Within DFT (r2SCAN), NbMoAgAl5 in No. 25 is found to have an electrical resistivity at 300 K of 41.7 μΩ cm.

Within DFT (r2SCAN), IrCu8 in No. 139 (uniaxially strained by +1.5% along [110]) is found to have an a of 7.656 Å, a c of 3.638 Å, a density of 10.91 g/cm³, an average nearest-neighbour interatomic distance of 2.520 Å, a shortest Ir nearest-neighbour distance of 2.571 Å and a longest Ir bond length in the first coordination shell of 2.595 Å.

Within DFT (r2SCAN), Sr2Bi2O7 in No. 74 (uniaxially strained by -0.8% along [001]) (remark: without LO-TO splitting) is found to have a highest optical phonon frequency at Γ of 681 cm^-1.

Within DFT (PBEsol), YInW2O8 in No. 164 is found to have a V/N of 19.1 A^3/atom.

Within HISS, TiSnS4 in No. 156 (-2% (0001) biaxial strain) is found to have a calculated smallest valence-to-conduction band gap at the same k-point of 1.741 eV.

Na2PbCl4 in No. 65 was studied in DFT (r2SCAN) (remark: doubtful), where its average electron effective mass equals 0.70 m₀.

NaK2AgO2 in I4/mmm was studied in hybrid DFT (HSE06), where its average electron effective mass equals 0.85 m₀.

Within DFT (PBEsol), rock salt MgSe (uniaxially strained by +3.6% along [001]) is found to have a lowest optical phonon frequency at Γ (imaginary shown as negative) of 115.5 cm^-1, a direction-averaged optical dielectric constant of 6.648, a long-wavelength refractive index n∞ averaged over polarisation directions of 2.578 and a double refraction (ne − no) of 0.029. In experiments on unstrained MgSe (rock salt, Fm-3m), the refractive index is 2.44 (at 589 nm). In experiments on unstrained MgSe (rock-salt, Fm-3m), the electronic permittivity is 5.95.

Ba2AgSb in No. 225 was studied in DFT (r2SCAN), where its formation energy equals -0.86 eV per atom.

Within PET-OMat-S (machine-learned potential), HfZr2Pd in P4/mmm is found to have a V/N of 20.6 A^3/atom.

Within DFT (r2SCAN), AgInGeS4 in No. 82 is found to have a formation energy of -0.53 eV per atom.

RbKLi2Se2 in No. 99 (+3% biaxial (110) strain at constant perpendicular cell length) was studied in DFT (LDA) (remark: without LO-TO splitting), where its highest optical phonon frequency at Γ equals 360 cm^-1.

MgAg2SiSe4 in No. 121 was studied in r2SCAN+SOC, where its V/N equals 25.2 A^3/atom.

Within MACE-MPA-0+D3(BJ) (machine-learned potential), Na3Li5S4 in No. 6 (remark: doubtful: the cell and its end members may not have kept one structure) is found to have an energy of mixing ΔE_mix (reference states: Li2S and Na2S, both in space group Pnma) of 42.84 meV atom⁻¹.

LaPd2Au in No. 123 was studied in hybrid DFT (HSE06), where its bulk modulus K equals 107 GPa.

Within r2SCAN+D3(BJ), NbS2 in No. 166 (pressurized to 1.5 GPa) is found to have a lowest optical phonon frequency at Γ (imaginary shown as negative) of 228.7 cm^-1.